Simulation summary

formula	symmetry	functional	remark	energy of mixing from Ga4AlBN4Sb2 and Ga4AlBN4Bi2 in the Cm structure [meV/atom]
Ga4AlBN4BiSb	Cm	r2SCAN+SOC	doubtful: the cell and its end members may not have kept one structure	28.46